Calculated properties

MACE-MPA-0 (machine-learned potential) run on ordered CdSiP₀.₅Sb₁.₅ (C2, No. 5) finished: bulk modulus = 45 GPa